Relaxed structures from a DFT study of a Si dangling bond (backed by two N and one O) near the interface of Si2N2O on Si(001)

They can include metastable forms and reference structures, such as a clean host or a free molecule. Learned potentials proposed many of the starting structures, and made any amorphous part.

A reaction's end (FH8N50O25Si161, net moment 1 μB), relaxed in r2SCAN:
245
Lattice="11.5491 0 0 0 11.5491 0 -0.0578 0.2343 28.0609" pbc="T T T"
O 7.353 7.469 0.1
N 11.302 0.302 0.176
N 3.495 3.331 0.357
Si 9.487 3.925 0.717
Si 6.537 11.503 0.674
Si 5.881 7.654 0.845
Si 1.376 0.316 0.894
Si 5.092 3.71 0.914
Si 1.39 7.734 0.907
Si 9.693 0.129 0.995
Si 10.497 7.802 0.999
Si 2.067 4.01 1.143
Si 1.897 9.789 2.041
Si 5.81 1.826 2.104
Si 9.615 5.876 2.083
Si 5.965 9.657 2.095
Si 5.567 5.728 2.168
Si 9.767 9.684 2.242
Si 9.517 2.083 2.262
Si 1.666 2.072 2.41
Si 1.914 5.961 2.375
Si 7.629 5.826 3.437
Si 3.897 9.761 3.378
Si 3.803 1.92 3.483
Si 7.615 2.003 3.596
Si 11.465 5.772 3.604
Si 7.792 9.625 3.562
Si 0.095 9.743 3.62
Si 11.358 2.044 3.744
Si 3.822 5.928 3.691
Si 3.829 0.048 4.884
Si 3.833 3.882 4.87
Si 7.661 3.951 4.896
Si 7.679 7.712 4.908
Si 11.527 7.764 4.92
Si 3.864 7.898 4.912
Si 7.698 11.587 4.906
Si 11.509 0.075 5.011
Si 11.471 3.946 5.054
Si 1.925 0.074 6.293
Si 5.758 0.063 6.254
Si 1.927 3.898 6.271
Si 5.739 3.941 6.253
Si 9.534 3.939 6.337
Si 9.598 7.749 6.298
Si 1.922 7.787 6.271
Si 5.766 7.806 6.297
Si 9.576 11.597 6.334
Si 5.762 2.011 7.609
Si 1.939 5.829 7.612
Si 5.733 5.846 7.638
Si 1.922 1.999 7.651
Si 9.577 1.997 7.665
Si 9.583 5.841 7.691
Si 1.898 9.701 7.654
Si 5.761 9.726 7.662
Si 9.573 9.677 7.684
Si 3.847 2.024 8.993
Si 7.656 2.006 9.016
Si 11.528 2.002 8.994
Si 0.01 5.802 8.981
Si 3.822 5.82 9.015
Si 7.648 5.834 9.03
Si 3.829 9.716 9.019
Si 11.528 9.692 9.018
Si 7.656 9.722 9.055
Si 0.005 7.723 10.321
Si 3.826 7.757 10.333
Si -0.018 0.095 10.361
Si 3.837 0.127 10.366
Si 7.66 0.119 10.409
Si -0.004 3.9 10.397
Si 3.819 3.905 10.417
Si 7.662 3.902 10.414
Si 7.644 7.765 10.36
Si 9.614 7.729 11.636
Si 9.615 0.106 11.727
Si 1.913 0.165 11.722
Si 5.721 7.725 11.71
Si 1.918 7.76 11.694
Si 5.728 0.127 11.774
Si 1.895 3.898 11.815
Si 5.735 3.881 11.794
Si 9.614 3.893 11.763
Si 9.627 9.655 12.947
Si 1.908 9.743 12.954
Si 5.698 9.676 12.989
Si 5.75 5.814 13.118
Si 1.925 5.871 13.115
Si 9.577 5.859 13.058
Si 9.659 1.98 13.178
Si 1.892 1.996 13.262
Si 5.723 2.01 13.257
Si 7.671 9.542 14.208
Si 3.775 9.697 14.339
Si 0.002 9.825 14.279
Si 11.495 5.99 14.389
Si 7.738 1.937 14.529
Si 3.854 5.799 14.511
Si 7.681 5.775 14.471
Si -0.03 2.038 14.692
Si 3.792 1.985 14.71
Si 7.665 11.366 15.597
Si 7.604 7.747 15.735
Si 3.78 7.802 15.72
Si -0.016 7.996 15.667
Si 0.004 4.188 15.848
Si 7.827 3.886 15.905
Si 3.802 11.441 15.911
Si 11.443 11.491 15.941
Si 3.812 4.002 16.089
Si 9.563 8.217 16.911
Si 5.851 10.69 16.898
Si 1.858 7.864 17.082
Si 5.655 8.174 17.061
Si 5.904 3.667 17.227
Si 9.372 11.116 17.169
Si 9.743 4.416 17.324
Si 1.802 4.641 17.326
Si 1.832 11.102 17.256
O 9.299 1.004 18.007
N 1.689 6.301 18.028
N 1.911 9.443 17.981
N 9.107 9.587 18.055
N 6.096 2.191 18.264
H 10.085 3.345 18.284
O 5.322 7.262 18.429
O 1.494 3.499 18.486
Si 9.774 6.578 18.467
N 1.935 0.653 18.604
N 6.32 4.691 18.624
Si 6.161 0.493 18.728
N 8.264 7.151 19.093
Si 1.734 2.199 19.413
Si 5.508 5.972 19.42
Si 8.86 1.454 19.49
Si 6.654 3.261 19.506
Si 8.303 8.846 19.479
N 4.862 11.209 19.607
Si 3.319 0.338 19.713
Si 1.118 6.55 19.683
N 11.023 7.04 19.652
Si 1.658 9.452 19.685
N 7.506 0.475 19.879
H 7.919 6.67 19.919
O 6.819 9.384 19.931
N 3.38 2.047 19.956
N 8.254 3.014 19.97
N 4.115 5.127 19.992
O 0.077 9.654 20.023
N 2.106 7.907 20.34
O 10.13 1.158 20.454
N 2.518 10.626 20.61
Si 4.127 3.404 20.66
Si 10.85 8.402 20.723
O 5.721 3.114 20.845
N 1.345 5.299 20.774
O 6.276 6.472 20.827
Si 5.516 10.009 20.75
N 0.818 2.473 20.933
N 9.229 8.786 20.947
Si 3.003 5.46 21.236
N 4.729 8.587 21.431
Si 7.497 0.336 21.596
Si 10.859 2.056 21.597
Si 8.444 3.264 21.685
O 10.057 3.485 21.792
Si 1.349 3.887 21.779
Si 3.076 8.121 21.809
N 3.066 3.867 21.875
N 6.029 11.136 21.992
H 7.707 4.44 22.126
Si 5.91 7.448 22.101
O -0.021 8.212 22.192
Si 2.43 10.76 22.288
N 8.716 10.976 22.345
N 8.045 1.77 22.494
N 3.055 6.57 22.507
Si 8.682 9.293 22.484
N 7.163 8.483 22.743
O 3.612 11.733 22.708
O 1.084 11.39 22.876
N 2.595 9.242 22.998
Si 5.128 0.33 23.217
N 10.767 1.41 23.222
Si 9.146 0.717 23.41
N 5.16 2.041 23.389
H 6.037 2.545 23.423
N 0.799 4.242 23.417
N 5.385 6.379 23.451
H 6.758 8.85 23.606
Si 11.094 8.076 23.749
Si 0.828 1.064 23.907
O 7.945 6.07 23.854
N 10.532 6.498 23.918
N 9.726 9.126 23.928
N 2.191 2.126 23.971
Si 3.778 5.978 23.982
Si 3.861 2.613 24.307
Si 11.312 5.094 24.392
N 3.48 4.323 24.453
Si 6.525 5.966 24.602
Si 2.123 9.428 24.649
Si 1.871 3.69 24.685
Si 9.209 5.955 24.81
N 5.399 11.354 24.814
N 0.853 8.217 24.871
N 8.523 11.575 24.911
N 9.864 4.364 25.001
H 5.193 10.412 25.119
O 6.549 4.466 25.213
Si 9.176 10.037 25.279
N 3.233 6.831 25.372
O 0.584 0.631 25.454
N 0.717 5.492 25.822
O 6.435 7.105 25.77
O 3.361 9.363 25.767
Si 1.541 6.962 25.86
N 4.12 2.076 25.974
Si 5.408 0.973 26.069
N 6.853 1.96 26.136
O 8.059 9.198 26.118
O 8.925 6.702 26.228
N 9.788 1.769 26.292
N 1.611 3.206 26.345
O 10.379 10.514 26.31
Si 8.251 0.998 26.367
Si 9.748 3.464 26.436
Si 10.977 0.543 26.551
Si 6.862 3.627 26.592
Si 7.693 7.702 26.602
Si 3.54 7.978 26.638
H 0.141 9.898 26.783
F 1.05 9.968 27.105
Si 2.933 2.42 27.153
Si 0.798 4.413 27.254
N 8.357 3.894 27.36
N 2.034 7.546 27.415
O 5.447 11.659 27.458
O 5.767 4.243 27.567
H 10.036 8.179 27.644
N 10.773 4.019 27.681
O 4.735 8.098 27.689
O 2.412 1.004 27.805
N 8.142 0.316 28.004

A reaction's end (FH8N50O25Si161, net moment 1 μB), relaxed in r2SCAN:
245
Lattice="11.5491 0 0 0 11.5491 0 -0.0578 0.2343 28.0609" pbc="T T T"
O 7.317 7.489 0.092
N 11.313 0.23 0.188
N 3.494 3.354 0.344
Si 9.478 3.92 0.742
Si 6.527 11.497 0.673
Si 1.376 0.338 0.9
Si 5.091 3.708 0.938
Si 5.878 7.631 0.906
Si 9.683 0.102 1.007
Si 1.317 7.741 0.984
Si 10.447 7.799 1.012
Si 2.073 4.011 1.161
Si 1.89 9.809 2.04
Si 5.802 1.813 2.103
Si 9.609 5.865 2.099
Si 5.937 9.662 2.097
Si 5.577 5.705 2.206
Si 9.515 2.069 2.258
Si 9.733 9.675 2.261
Si 1.666 2.078 2.426
Si 1.903 5.956 2.402
Si 3.885 9.755 3.381
Si 3.803 1.925 3.491
Si 7.632 5.819 3.456
Si 7.611 1.992 3.591
Si 11.451 5.776 3.622
Si 7.764 9.621 3.572
Si 0.077 9.744 3.619
Si 11.348 2.04 3.745
Si 3.819 5.93 3.711
Si 3.82 0.046 4.888
Si 3.823 3.879 4.885
Si 7.657 3.939 4.903
Si 7.668 7.709 4.923
Si 11.524 7.769 4.934
Si 3.858 7.903 4.929
Si 7.684 11.584 4.913
Si 11.502 0.075 5.017
Si 11.463 3.941 5.061
Si 1.918 0.073 6.299
Si 5.747 0.062 6.262
Si 1.916 3.898 6.282
Si 5.735 3.939 6.261
Si 9.527 3.935 6.345
Si 1.917 7.789 6.283
Si 5.759 7.805 6.312
Si 9.591 7.756 6.305
Si 9.566 11.595 6.336
Si 5.753 2.008 7.613
Si 1.93 5.831 7.618
Si 5.73 5.844 7.643
Si 1.914 1.997 7.656
Si 9.573 1.993 7.669
Si 9.579 5.843 7.691
Si 1.895 9.703 7.659
Si 5.754 9.726 7.668
Si 9.568 9.679 7.686
Si 3.842 2.024 8.997
Si 7.65 2.005 9.018
Si 11.523 2.002 9
Si 0.002 5.806 8.987
Si 3.816 5.819 9.018
Si 7.645 5.835 9.031
Si 3.825 9.718 9.025
Si 11.524 9.694 9.02
Si 7.652 9.722 9.056
Si 0.001 7.728 10.326
Si 3.824 7.757 10.336
Si -0.019 0.094 10.366
Si 3.834 0.128 10.369
Si 7.657 0.117 10.411
Si -0.008 3.902 10.4
Si 3.814 3.905 10.42
Si 7.66 3.903 10.415
Si 7.642 7.766 10.363
Si 9.612 7.731 11.64
Si 9.612 0.106 11.725
Si 1.912 0.168 11.723
Si 5.719 7.725 11.711
Si 1.916 7.762 11.695
Si 5.726 0.129 11.772
Si 1.893 3.9 11.813
Si 5.733 3.881 11.791
Si 9.611 3.893 11.762
Si 9.626 9.658 12.949
Si 1.908 9.746 12.952
Si 5.695 9.678 12.988
Si 5.75 5.815 13.115
Si 1.925 5.872 13.112
Si 9.578 5.859 13.058
Si 9.659 1.98 13.173
Si 1.891 1.999 13.26
Si 5.723 2.01 13.252
Si 7.668 9.544 14.207
Si 3.774 9.703 14.342
Si 0.005 9.829 14.279
Si 11.499 5.987 14.388
Si 7.738 1.936 14.523
Si 3.854 5.803 14.509
Si 7.681 5.775 14.469
Si -0.031 2.039 14.688
Si 3.794 1.99 14.706
Si 7.665 11.37 15.595
Si 7.605 7.748 15.73
Si 3.785 7.806 15.719
Si -0.012 7.996 15.659
Si 0.006 4.181 15.844
Si 7.831 3.883 15.896
Si 3.805 11.451 15.911
Si 11.45 11.499 15.94
Si 3.816 4.004 16.082
Si 9.569 8.22 16.897
Si 5.851 10.692 16.892
Si 1.861 7.867 17.071
Si 5.659 8.178 17.057
Si 5.908 3.664 17.212
Si 9.38 11.121 17.157
Si 9.744 4.413 17.315
Si 1.807 4.627 17.311
Si 1.838 11.112 17.255
O 9.302 1.009 17.999
N 1.684 6.293 18.016
N 1.909 9.454 17.98
N 9.12 9.59 18.05
N 6.093 2.195 18.267
H 10.086 3.356 18.292
Si 9.765 6.577 18.449
O 5.326 7.264 18.432
O 1.514 3.487 18.487
N 1.932 0.631 18.64
N 6.339 4.69 18.61
Si 6.157 0.499 18.717
N 8.262 7.155 19.09
Si 1.744 2.192 19.418
Si 5.516 5.96 19.395
Si 8.865 1.46 19.478
Si 6.664 3.266 19.499
Si 8.32 8.85 19.462
Si 1.099 6.542 19.649
N 11.014 7.045 19.647
N 4.856 11.206 19.608
Si 3.313 0.322 19.749
Si 1.64 9.47 19.674
N 7.505 0.489 19.872
H 7.927 6.676 19.919
O 6.848 9.4 19.932
N 3.384 2.033 19.982
N 8.264 3.02 19.971
N 4.117 5.107 19.955
O 0.067 9.663 20.03
N 2.095 7.91 20.299
O 10.135 1.16 20.444
Si 4.137 3.392 20.664
N 1.33 5.292 20.749
Si 10.847 8.401 20.717
Si 5.542 10.026 20.727
N 2.505 10.604 20.663
O 5.733 3.127 20.844
O 6.273 6.436 20.824
N 0.83 2.468 20.944
N 9.231 8.783 20.945
Si 2.992 5.446 21.17
N 4.768 8.579 21.358
Si 7.512 0.346 21.585
Si 10.87 2.043 21.592
Si 8.458 3.263 21.684
Si 3.131 8.113 21.679
O 10.073 3.474 21.804
Si 1.343 3.894 21.779
N 3.067 3.886 21.872
N 6.047 11.14 21.985
H 7.73 4.443 22.132
Si 5.926 7.444 22.068
O -0.014 8.218 22.195
N 8.725 10.98 22.332
N 3.069 6.58 22.422
Si 2.458 10.737 22.351
N 8.058 1.773 22.495
Si 8.672 9.301 22.47
N 7.171 8.456 22.739
O 3.642 11.735 22.678
N 2.725 9.179 22.975
O 1.136 11.253 23.07
Si 5.155 0.365 23.195
N 10.801 1.368 23.2
Si 9.156 0.711 23.409
N 5.134 2.086 23.357
N 0.795 4.292 23.423
H 6.023 2.562 23.463
N 5.363 6.399 23.452
Si 11.046 8.104 23.733
H 6.853 8.671 23.683
Si 0.838 1.035 23.948
N 2.181 2.159 23.948
Si 3.752 5.963 23.883
O 7.916 6.066 23.866
N 10.506 6.517 23.945
N 9.692 9.134 23.925
Si 3.856 2.635 24.312
Si 11.279 5.101 24.401
N 3.455 4.379 24.48
Si 2.456 8.677 24.519
Si 6.497 5.968 24.612
Si 1.851 3.691 24.671
Si 9.178 5.953 24.826
N 5.509 11.427 24.782
N 0.818 8.262 24.852
N 8.518 11.588 24.906
N 9.845 4.364 25.014
H 5.79 10.49 25.029
O 6.513 4.477 25.231
N 3.076 7.073 25.171
F 2.818 11.51 25.21
Si 9.171 10.05 25.293
O 0.524 0.666 25.484
H 3.116 10.773 25.743
O 6.388 7.123 25.765
O 3.308 9.346 25.816
N 0.647 5.515 25.872
Si 1.339 7.01 25.935
N 4.159 2.143 25.972
Si 5.439 1.02 26.064
O 8.003 9.207 26.077
N 6.873 1.993 26.156
O 8.88 6.712 26.232
N 9.786 1.754 26.334
N 1.617 3.24 26.332
O 10.358 10.479 26.324
Si 8.253 1.002 26.379
Si 9.742 3.447 26.456
Si 10.945 0.468 26.576
Si 6.862 3.652 26.619
Si 7.655 7.72 26.6
Si 3.474 7.976 26.743
Si 2.943 2.446 27.147
Si 0.783 4.398 27.287
N 8.359 3.921 27.367
N 1.953 7.585 27.425
O 5.45 11.666 27.43
O 5.77 4.274 27.593
H 10.015 8.17 27.647
N 10.768 3.994 27.702
O 4.685 8.008 27.737
O 2.406 1.029 27.794
N 8.13 0.294 28.001

A reaction's end (FH8N50O25Si161, net moment 1 μB), relaxed in r2SCAN:
245
Lattice="11.5491 0 0 0 11.5491 0 -0.0578 0.2343 28.0609" pbc="T T T"
O 7.379 7.472 0.105
N 11.293 0.263 0.169
N 3.493 3.357 0.357
H 3.272 9.878 0.582
Si 9.487 3.912 0.71
Si 6.52 11.47 0.675
Si 1.351 0.378 0.874
Si 5.096 3.7 0.925
Si 5.919 7.591 0.883
Si 1.381 7.751 0.898
Si 9.678 0.104 0.982
Si 10.501 7.801 0.99
Si 2.06 4.032 1.134
Si 2.223 9.821 1.695
Si 5.803 1.802 2.101
Si 9.636 5.866 2.079
Si 5.972 9.623 2.104
Si 9.509 2.066 2.25
Si 5.612 5.688 2.212
Si 9.785 9.673 2.239
Si 1.662 2.1 2.417
Si 1.93 5.979 2.371
Si 3.92 9.744 3.404
Si 3.8 1.912 3.483
Si 7.666 5.801 3.461
Si 7.612 1.985 3.591
Si 11.482 5.771 3.602
Si 7.807 9.608 3.561
Si 11.348 2.044 3.74
Si 3.836 5.921 3.695
Si 0.059 9.744 3.664
Si 3.826 0.042 4.888
Si 3.834 3.873 4.871
Si 7.677 3.926 4.907
Si 7.694 7.699 4.913
Si -0.01 7.754 4.928
Si 3.866 7.885 4.926
Si 7.701 11.572 4.903
Si 11.512 0.083 5.021
Si 11.475 3.944 5.053
Si 1.928 0.07 6.301
Si 5.759 0.056 6.253
Si 1.929 3.889 6.272
Si 5.745 3.933 6.251
Si 9.545 3.929 6.346
Si 9.605 7.742 6.309
Si 1.928 7.777 6.282
Si 5.775 7.799 6.3
Si 9.572 11.595 6.34
Si 5.766 2.005 7.609
Si 1.939 5.819 7.617
Si 5.739 5.838 7.638
Si 1.925 1.994 7.656
Si 9.582 1.992 7.676
Si 9.587 5.832 7.699
Si 1.902 9.695 7.658
Si 5.766 9.721 7.663
Si 9.581 9.673 7.686
Si -0.016 1.996 9.001
Si 3.852 2.019 8.994
Si 7.657 2.004 9.019
Si 0.013 5.794 8.987
Si 3.826 5.814 9.015
Si 7.649 5.829 9.032
Si -0.016 9.688 9.023
Si 3.834 9.712 9.021
Si 7.661 9.719 9.055
Si 0.008 7.718 10.322
Si 3.829 7.751 10.332
Si -0.013 0.09 10.366
Si 3.842 0.123 10.366
Si 7.663 0.116 10.409
Si -0.002 3.894 10.402
Si 3.823 3.901 10.417
Si 7.663 3.899 10.418
Si 7.647 7.762 10.359
Si 9.617 7.725 11.635
Si 9.618 0.103 11.728
Si 1.918 0.161 11.723
Si 5.723 7.722 11.709
Si 1.921 7.756 11.693
Si 5.731 0.125 11.774
Si 1.899 3.896 11.815
Si 5.737 3.879 11.795
Si 9.615 3.89 11.765
Si 9.628 9.652 12.945
Si 1.91 9.74 12.953
Si 5.698 9.673 12.986
Si 5.753 5.813 13.117
Si 1.927 5.87 13.114
Si 9.579 5.857 13.058
Si 9.661 1.978 13.178
Si 1.894 1.994 13.261
Si 5.726 2.008 13.257
Si 7.671 9.537 14.202
Si 3.777 9.697 14.338
Si 0.003 9.825 14.277
Si 11.497 5.99 14.387
Si 7.739 1.936 14.528
Si 3.856 5.801 14.508
Si 7.683 5.774 14.472
Si -0.028 2.039 14.69
Si 3.794 1.986 14.707
Si 7.663 11.363 15.589
Si 7.605 7.747 15.733
Si 3.784 7.803 15.718
Si -0.016 7.996 15.663
Si 0.005 4.189 15.847
Si 7.828 3.885 15.905
Si 3.802 11.443 15.907
Si 11.442 11.493 15.938
Si 3.811 4.004 16.084
Si 9.564 8.219 16.907
Si 5.85 10.692 16.892
Si 1.86 7.868 17.074
Si 5.657 8.178 17.06
Si 5.9 3.671 17.221
Si 9.369 11.117 17.162
Si 9.745 4.416 17.324
Si 1.803 4.645 17.322
Si 1.831 11.108 17.251
O 9.28 1.011 17.987
N 1.691 6.306 18.021
N 1.912 9.448 17.971
N 9.111 9.588 18.051
N 6.086 2.196 18.258
H 10.09 3.346 18.285
O 5.326 7.272 18.431
O 1.498 3.507 18.486
Si 9.775 6.581 18.463
N 1.933 0.658 18.599
N 6.314 4.697 18.617
Si 6.158 0.497 18.72
N 8.266 7.152 19.092
Si 1.732 2.205 19.412
Si 5.508 5.978 19.418
Si 8.85 1.461 19.474
Si 6.646 3.267 19.5
Si 8.31 8.848 19.477
N 11.025 7.052 19.643
N 4.861 11.21 19.599
Si 3.32 0.341 19.707
Si 1.117 6.56 19.673
Si 1.658 9.458 19.674
N 7.5 0.48 19.868
H 7.923 6.672 19.919
O 6.826 9.387 19.922
N 3.378 2.049 19.953
N 8.245 3.02 19.959
N 4.109 5.138 19.983
O 0.079 9.661 20.013
N 2.112 7.914 20.329
O 10.128 1.166 20.423
N 2.518 10.628 20.602
Si 4.119 3.411 20.651
Si 10.856 8.409 20.719
Si 5.521 10.008 20.739
O 5.712 3.126 20.838
N 1.334 5.317 20.773
O 6.278 6.465 20.829
N 0.81 2.487 20.927
N 9.236 8.788 20.945
Si 2.996 5.47 21.226
N 4.741 8.582 21.414
Si 7.496 0.336 21.585
Si 10.847 2.06 21.575
Si 8.438 3.269 21.675
O 10.052 3.494 21.772
Si 1.333 3.905 21.773
Si 3.093 8.125 21.786
N 3.049 3.876 21.854
N 6.034 11.125 21.984
H 7.701 4.443 22.119
Si 5.919 7.449 22.102
O 0.001 8.222 22.183
Si 2.419 10.781 22.276
N 8.717 10.98 22.333
N 8.039 1.774 22.479
N 3.061 6.578 22.501
Si 8.692 9.297 22.484
N 7.174 8.48 22.744
O 3.616 11.737 22.691
O 1.062 11.397 22.848
N 2.632 9.259 22.977
Si 5.133 0.313 23.211
N 10.751 1.415 23.19
Si 9.137 0.722 23.402
N 5.179 2.022 23.37
H 6.059 2.517 23.421
N 0.809 4.275 23.432
N 5.383 6.393 23.464
H 6.78 8.83 23.619
Si 11.123 8.098 23.744
Si 0.807 1.074 23.888
N 2.202 2.11 23.936
O 7.947 6.072 23.854
N 10.545 6.52 23.924
N 9.748 9.138 23.918
Si 3.778 5.946 23.969
Si 3.88 2.585 24.282
N 3.512 4.288 24.396
Si 11.314 5.112 24.423
Si 1.903 3.661 24.629
Si 6.53 5.977 24.61
Si 2.328 9.261 24.636
Si 9.215 5.965 24.807
N 0.924 8.247 24.841
N 5.387 11.351 24.814
N 8.509 11.573 24.899
N 9.86 4.365 24.996
H 5.215 10.402 25.123
F 2.041 10.755 25.055
O 6.543 4.477 25.223
Si 9.212 10.05 25.28
N 3.183 6.704 25.405
O 0.485 0.87 25.457
O 3.609 9.149 25.686
O 6.446 7.125 25.771
N 0.592 5.581 25.898
Si 1.5 6.978 25.877
N 4.115 2.081 25.96
Si 5.393 0.968 26.072
O 8.092 9.203 26.118
N 6.833 1.958 26.15
O 8.93 6.702 26.228
N 9.735 1.761 26.337
N 1.648 3.31 26.306
O 10.426 10.521 26.268
Si 8.222 0.982 26.367
Si 9.733 3.453 26.432
Si 10.94 0.524 26.544
Si 6.857 3.63 26.598
Si 7.712 7.714 26.604
Si 3.587 7.835 26.659
Si 2.932 2.478 27.125
Si 0.776 4.445 27.246
N 8.35 3.915 27.359
N 2.007 7.642 27.384
O 5.427 11.648 27.459
O 5.762 4.244 27.576
H 10.041 8.181 27.639
N 10.775 3.971 27.685
O 2.35 1.085 27.762
O 4.734 7.873 27.754
N 8.118 0.277 28.004

A reaction's end (FH8N50O25Si161, net moment 1 μB), relaxed in r2SCAN:
245
Lattice="11.5491 0 0 0 11.5491 0 -0.0578 0.2343 28.0609" pbc="T T T"
O 7.345 7.464 0.08
F 3.576 9.997 0.09
N 11.331 0.24 0.155
N 3.505 3.336 0.348
Si 9.498 3.924 0.703
Si 6.553 11.511 0.655
Si 5.862 7.633 0.807
Si 1.356 0.352 0.925
Si 5.107 3.707 0.914
Si 1.334 7.797 0.884
Si 9.703 0.113 0.972
Si 10.453 7.82 0.979
Si 2.082 4.05 1.122
Si 5.814 1.821 2.101
Si 9.606 5.881 2.065
Si 5.929 9.652 2.051
Si 1.847 9.82 2.066
Si 9.524 2.077 2.236
Si 5.566 5.729 2.162
Si 9.734 9.686 2.241
Si 1.907 6.009 2.342
Si 1.663 2.125 2.401
Si 7.625 5.825 3.425
Si 3.872 9.764 3.364
Si 3.799 1.925 3.472
Si 7.749 9.623 3.536
Si 7.623 1.999 3.58
Si 11.459 5.785 3.58
Si 0.052 9.749 3.63
Si 11.351 2.053 3.733
Si 3.81 5.943 3.67
Si 3.811 0.05 4.871
Si 3.819 3.894 4.85
Si 7.657 3.95 4.879
Si 7.663 7.714 4.891
Si 11.508 7.765 4.915
Si 3.85 7.907 4.902
Si 7.68 11.583 4.889
Si 11.489 0.086 5.007
Si 11.463 3.96 5.035
Si 5.741 0.071 6.238
Si 5.729 3.946 6.232
Si 1.909 0.079 6.282
Si 9.555 0.056 6.322
Si 1.915 3.904 6.255
Si 9.526 3.947 6.322
Si 1.907 7.791 6.258
Si 5.753 7.809 6.283
Si 9.579 7.752 6.287
Si 1.907 2.005 7.636
Si 5.746 2.018 7.592
Si 1.926 5.834 7.598
Si 5.721 5.849 7.621
Si 1.884 9.705 7.641
Si 5.749 9.732 7.646
Si 9.561 2.005 7.651
Si 9.568 5.846 7.68
Si 9.561 9.682 7.669
Si 3.833 2.03 8.977
Si 7.64 2.015 9
Si 11.514 2.007 8.978
Si -0.004 5.807 8.966
Si 3.81 5.824 8.999
Si 7.633 5.838 9.016
Si 3.817 9.721 9.003
Si 7.643 9.727 9.039
Si 11.515 9.696 9.004
Si 3.825 0.132 10.349
Si 11.519 0.1 10.346
Si -0.007 7.727 10.306
Si 3.815 7.761 10.317
Si 7.631 7.77 10.343
Si 7.647 0.125 10.391
Si -0.018 3.904 10.381
Si 3.806 3.91 10.401
Si 7.646 3.907 10.401
Si 9.601 7.733 11.619
Si 9.602 0.111 11.71
Si 1.902 0.169 11.705
Si 9.6 3.897 11.747
Si 5.709 7.73 11.695
Si 1.907 7.763 11.678
Si 5.716 0.132 11.757
Si 1.882 3.902 11.798
Si 5.721 3.885 11.779
Si 1.897 9.747 12.936
Si 9.615 9.659 12.929
Si 9.564 5.863 13.041
Si 5.688 9.681 12.972
Si 5.736 5.819 13.102
Si 1.913 5.875 13.099
Si 1.881 2 13.245
Si 5.711 2.014 13.241
Si 9.647 1.985 13.161
Si 7.661 9.548 14.191
Si 3.765 9.701 14.322
Si -0.009 9.827 14.26
Si 11.483 5.993 14.37
Si 7.725 1.942 14.512
Si 3.842 5.802 14.497
Si 7.669 5.78 14.454
Si 3.781 1.989 14.694
Si 11.507 2.041 14.672
Si -0.028 7.998 15.647
Si 7.655 11.372 15.582
Si 3.769 7.806 15.703
Si 7.592 7.752 15.716
Si -0.006 4.19 15.829
Si 7.815 3.891 15.886
Si 3.792 11.444 15.893
Si 11.431 11.495 15.92
Si 3.802 4.003 16.076
Si 9.552 8.221 16.889
Si 5.841 10.694 16.881
Si 5.643 8.178 17.045
Si 1.846 7.867 17.062
Si 5.896 3.672 17.214
Si 1.819 11.108 17.234
Si 9.365 11.121 17.153
Si 9.732 4.418 17.302
Si 1.79 4.643 17.308
O 9.303 1.007 17.995
N 1.679 6.302 18.009
N 1.895 9.448 17.957
N 9.098 9.589 18.035
N 6.094 2.196 18.248
H 10.071 3.349 18.264
Si 9.762 6.579 18.443
O 5.312 7.265 18.413
O 1.477 3.508 18.473
N 1.927 0.666 18.576
N 6.312 4.694 18.612
Si 6.16 0.498 18.709
N 8.252 7.152 19.071
Si 1.722 2.207 19.397
Si 5.499 5.977 19.407
Si 8.861 1.457 19.477
Si 6.651 3.265 19.493
Si 8.292 8.848 19.458
N 11.012 7.038 19.627
N 4.857 11.219 19.586
Si 3.313 0.348 19.68
Si 1.109 6.549 19.664
Si 1.646 9.454 19.661
N 7.505 0.477 19.859
N 3.371 2.056 19.935
H 7.91 6.673 19.899
O 6.808 9.386 19.91
N 8.251 3.016 19.958
N 4.106 5.133 19.98
O 0.068 9.652 20.008
N 2.098 7.908 20.312
O 10.127 1.161 20.446
Si 4.119 3.41 20.643
N 2.51 10.636 20.573
Si 10.835 8.398 20.698
Si 5.507 10.014 20.728
O 5.712 3.116 20.828
N 1.338 5.303 20.764
O 6.264 6.477 20.814
N 0.813 2.477 20.924
N 9.216 8.786 20.924
Si 2.997 5.465 21.228
N 4.718 8.594 21.411
Si 7.498 0.336 21.576
Si 10.858 2.054 21.594
Si 8.442 3.261 21.675
O 10.054 3.483 21.789
Si 1.343 3.891 21.769
Si 3.065 8.123 21.779
N 3.061 3.87 21.864
N 6.027 11.14 21.967
H 7.7 4.435 22.114
Si 5.896 7.455 22.088
O -0.041 8.189 22.164
Si 2.424 10.774 22.247
N 8.715 10.975 22.323
N 8.043 1.767 22.479
N 3.045 6.58 22.496
Si 8.672 9.292 22.465
N 7.155 8.479 22.729
O 3.611 11.733 22.685
O 1.085 11.408 22.845
N 2.565 9.252 22.947
Si 5.128 0.337 23.19
N 10.766 1.407 23.223
Si 9.142 0.709 23.398
N 5.158 2.05 23.371
H 6.033 2.556 23.383
N 0.799 4.245 23.413
N 5.369 6.391 23.445
H 6.779 8.806 23.62
Si 11.069 8.065 23.72
O 7.941 6.049 23.836
Si 0.831 1.057 23.904
N 10.519 6.485 23.909
N 9.711 9.116 23.902
N 2.193 2.127 23.965
Si 3.76 5.998 23.983
Si 3.862 2.627 24.287
N 3.474 4.335 24.444
Si 11.311 5.092 24.39
Si 6.52 5.977 24.586
Si 2.091 9.425 24.587
Si 1.872 3.689 24.676
Si 9.2 5.931 24.801
N 0.834 8.22 24.823
N 5.412 11.375 24.786
N 8.525 11.564 24.892
N 9.873 4.346 25
H 5.251 10.427 25.097
O 6.537 4.484 25.215
Si 9.199 10.03 25.272
N 3.197 6.841 25.38
O 0.629 0.59 25.451
O 6.444 7.129 25.735
O 3.351 9.38 25.679
N 0.709 5.506 25.826
Si 1.505 6.996 25.845
Si 5.452 1.013 26.018
N 4.134 2.088 25.956
N 6.898 1.979 26.084
O 8.069 9.196 26.105
O 8.915 6.681 26.217
Si 8.281 0.993 26.343
N 9.833 1.733 26.287
N 1.619 3.204 26.343
O 10.397 10.477 26.289
Si 9.777 3.428 26.431
Si 10.999 0.452 26.528
Si 6.888 3.634 26.576
Si 7.699 7.703 26.585
Si 3.507 8.03 26.614
Si 2.955 2.435 27.141
Si 0.804 4.42 27.243
N 8.382 3.876 27.346
N 1.955 7.708 27.363
O 5.487 11.727 27.42
O 5.795 4.222 27.572
O 4.728 7.969 27.634
H 9.986 8.193 27.63
N 10.793 3.998 27.682
O 2.456 0.975 27.812
H 3.329 11.105 27.814
N 8.152 0.317 27.985
